First-principles data

Compound	System	Theory	Remark	Apparent activation energy relative to the gas-phase reactant [eV]
decomposition of surface-bound RhF6 to surface-bound RhF5 and F on Rh(111) with 6.0 coadsorbed CH3 per nm²	supercell area of 1.01 nm²	r2SCAN+rVV10//rev-vdW-DF2	the same calculation in rev-vdW-DF2 missed its lab check on clean surfaces' barriers; the search may have missed a lower arrangement of the layer; any barrier to entering the layer is left out; the slab's lower magnetic state isn't used	-5.12
reaction Ru(dmbd)(CO)3* → Ru(CO)3* + dmbd* on Ru(0001) precovered with 7.5 NH per nm²	1.59 nm² cell, dmbd: 2,3-dimethylbutadiene	rev-vdW-DF2	this method missed its lab check on clean surfaces' barriers; the layer has a lower arrangement that the search missed; a lower path may have been missed; only an estimate, as no saddle converged	-1.68
reaction Mo((CH3)3CN)2(N(CH3)2)2* → Mo(CH3C(CH2)(CH3)N)((CH3)3CN)(N(CH3)2)2* + H* on Mo(321) precovered with 3.0 N(CH3)2 per nm²	supercell area of 1.67 nm²	optB88-vdW//rev-vdW-DF2	the same calculation in rev-vdW-DF2 missed its lab check on clean surfaces' barriers; any barrier to entering the layer is left out	-0.13
reaction Ir(hfac)(CO)2* → Ir(CO)2* + hfac* on Ir(111) precovered with 6.2 CH3 per nm²	1.61 nm² cell, hfac: hexafluoroacetylacetonate	RPBE//rev-vdW-DF2	the barrier may be too high, as the path starts above the reactants' lowest state	4.36